MS-PBEl gives LaAgO<sub>3</sub> (space group Pm-3m, #221) a formation enthalpy of -1.48 eV/atom.
CHGNet 0.3.0 (machine-learned potential) predicts that La<sub>2</sub>NiHgO<sub>6</sub> (space group R-3, #148) (remark: without LO-TO splitting) has a highest phonon wavenumber at q = 0 (without LO–TO splitting) of 491 cm-1.